Computed values

crystal; space group; system; method; remark; result
amorphous indium gallium zinc oxide with an atomic ratio of In:Ga:Zn = 5:1:6; -; "O atom (bonded to 2 In and 1 Ga; 3.36 Å from the defect) at interstitial H (charge +1; as a hydroxyl; nearest metals Zn at 2.5 Å, Zn at 2.6 Å, In at 2.6 Å, In at 2.6 Å and In at 2.8 Å)"; r²SCAN; "not checked against measurements; a learned potential made the glass; without the cell's charged background, about 0.2 eV higher per unit of positive charge; with the core hole its sign may differ"; "O 1s binding energy shift without final-state effects, relative to the O average in the defect-free film 0.24 eV; ΔEB(O 1s, initial state) with respect to the same site in the defect-free cell -0.02 eV"
HfZrO₄; Pc, monoclinic; Hᵢ–V_Zr center, polar orthorhombic phase, alternating Hf/Zr (001) layers, charge state -1; r²SCAN; such values missed their lab check, which had only other elements; "initial-state Hf 4f BE shift vs. pristine bulk (one atom, 3.0 Å from defect center) -0.26 eV; initial-state Hf 4f BE shift vs. pristine bulk (one atom, 3.1 Å from defect center) -0.32 eV; initial-state Hf 4f BE shift vs. pristine bulk (one atom, 3.2 Å from defect center) 0.01 eV; initial-state Hf 4f BE shift vs. pristine bulk (one atom, 3.5 Å from defect center) -0.19 eV; initial-state ΔEB(Zr 3d), defective minus perfect crystal, for a single atom 3.7 Å from the defect centre (lower signed value of 2 site types there) -0.43 eV; initial-state ΔEB(Zr 3d) w.r.t. perfect crystal (one atom at r = 3.7 Å from defect center, higher-valued of 2 site types at this r) -0.08 eV"
reaction Mo(Cp)* → Mo* + (Cp)* on Mo(321); -; -; RPBE//rev-vdW-DF2; this method puts whole depositions too far uphill; reaction energy at infinite separation of the adsorbed species -0.66 eV
diamond (C); -; Te_C defect, charge +2, defect conc. 1E20 cm-3, w/o free-carrier scattering; r2SCAN + T-matrix and Boltzmann transport; this method missed its lab check on dopants that give free carriers; "lattice thermal conductivity κL at room temperature in the mass-only approximation for defect scattering 520 W m-1 K-1; phonon thermal conductivity at room temperature with defect-induced force-constant changes but no mass difference 926 W m-1 K-1"
hydroxylated monoclinic ZrO₂(1̄11) surface (4.5 bridging OH/nm²); -; "O atom (bonded to C; one of 5 alike) of intact adsorbed Mo(CO)6, 0.75 nm⁻² coverage"; PBEsol ΔSCF on r2SCAN+rVV10 geometries; its lab check passed, but had no case like this; "O 1s BE (vs. E_vac of the adsorbate-free surface, one-point calibration to experiment) 539.16 eV; XPS chemical shift of O 1s from the substrate component 4.33 eV"
gas-phase reaction YCl2(NMe2) → YCl2 + NMe2; -; -; PBE0-D3(BJ); not checked against measurements; "BDE_298 355.7 kJ mol⁻¹; ΔS_rxn at 298 K and 1 bar 179 J/(mol K)"
amorphous indium gallium zinc oxide with an atomic ratio of In:Ga:Zn = 4:2:3; -; O atom (bonded to 2 In, 1 Ga and 1 Zn at 1.88 to 2.21 Å), non-defective cell, melt-quench realization 4; LAK on r2SCAN geometries; "such values missed their lab check; a learned potential made the glass"; ¹⁷O quadrupolar coupling constant C_Q -1.57 MHz
ZrCuGe; Pnma, orthorhombic; at the r2SCAN equilibrium geometry, lattice constants ordered b < a < c; PBEsol + Boltzmann transport with a constant mean free path; the same calculation in r2SCAN missed its lab check; "295 K ordinary Hall coeff. (low field, B along a, − for electrons, + for holes) 3.81 ×10⁻¹⁰ m³/C; weak-field ordinary Hall coefficient at 295 K with the magnetic field along the b axis 3.44 ×10⁻¹⁰ m³/C; low-field ordinary Hall coefficient RH at 295 K for B ∥ c 1.09 ×10⁻¹⁰ m³/C; ordinary Hall effect (OHE) coefficient averaged over orientations at 295 K (weak field, negative for electrons) 2.78 ×10⁻¹⁰ m³/C"
gas-phase EI fragmentation pathway BBr₂I + e⁻ → BBr₂ + I⁺ + 2e⁻; -; -; ωB97M-V//ωB97X-D3(BJ); not checked against measurements; thermodynamic energy threshold E_thr at 0 K 13.71 eV
non-crystalline InGaZnO₄; -; "O atom (neighbours Zn at 1.97 Å (which has 2 O), Zn at 2.01 Å (4 O), In at 2.20 Å (6 O), In at 2.23 Å (6 O); 2.42 Å from the defect) at an O vacancy holding one H (charge -1; as H on metal; the missing O was bonded to 1 Ga and 2 Zn; nearest metals Ga at 1.7 Å, Zn at 1.9 Å, Zn at 2.1 Å, Ga at 3.2 Å and Ga at 3.6 Å)"; LAK on r2SCAN geometries; "such values missed their lab check; a learned potential made the glass; it may ionize in a larger cell; metals trap two of the electrons, and in HSE06 such forms are almost never as stable as charge +1"; "¹⁷O quadrupolar coupling constant C_Q 2.88 MHz; ηQ 0.31"
AlAs; F4̄3m, cubic; non-dissociated screw dislocation, Burgers vector 1/2⟨110⟩, line along ⟨110⟩, core structure: glide set, reconstructed with a double period, dipole array with cores 20 Å apart; r²SCAN; not checked against measurements; "core energy for a core radius of one Burgers vector 0.474 eV/Å; total dislocation energy per unit length, core plus elastic 0.841 eV/Å; elastic energy prefactor Kb²/(4π) of the dislocation line 0.336 eV/Å; excess volume per unit length, ΔV/L 2.2 Å³/Å"
zinc-blende AlP; F-43m; Mg on Al's site, charge -1, no free-carrier scattering, 1e20 defects/cm³; HSE06 (partly with r2SCAN force constants) + T-matrix and Boltzmann transport; the same calculation in r2SCAN missed its lab check on dopants that give free carriers; lattice thermal conductivity κL at room temperature in the mass-only approximation for defect scattering 105 W m-1 K-1
N2O adsorbed on fluorinated β-Ga2O3(010), with 2.9 terminal F and 8.7 bridging F per nm²; -; coverage 0.73 per nm², intact; r2SCAN+rVV10; "not checked against measurements; the surface is metastable, as it has a lower form"; adsorption energy, negative when adsorption is favourable -0.67 eV
WSi₂; I4/mmm, tetragonal; C11b, [100](010) shear, all other σij = 0; r²SCAN; -; "bond distance r_W–Si (bond with the largest elongation, shear strain 0%) 2.610 Å; bond distance r_W–Si (bond with the largest elongation, shear strain 1.4%) 2.624 Å; bond distance r_W–Si (bond with the largest elongation, shear strain 3.5%) 2.647 Å; bond distance r_W–Si (bond with the largest elongation, shear strain 7%) 2.687 Å; bond distance r_W–Si (bond with the largest elongation, shear strain 10.5%) 2.730 Å; bond distance r_W–Si (bond with the largest elongation, shear strain 14%) 2.776 Å"
amorphous In-Ga-O with In:Ga = 1:1; -; "In atom (bonded to 6 O; 3.61 Å from the defect) at interstitial H (charge -1; as H on metal; nearest metals In at 1.9 Å, In at 2.3 Å, In at 2.7 Å, In at 3.2 Å and Ga at 3.4 Å)"; HSE06 on r2SCAN geometries; "such values missed their lab check, which had only other elements; a learned potential made the glass; usually not the lowest form at this charge"; QCC C_Q for In-115 175 MHz
Zn(Me-amd) adsorbed on Ni(111); -; Me-amd: N,N'-dimethylacetamidinate; RPBE//rev-vdW-DF2; "the same calculation in rev-vdW-DF2 missed its lab check; some starts fell apart, so it may be short-lived"; ΔE_form (ref. Zn(s), CH₄(g), NH₃(g), H₂(g)) 5.09 eV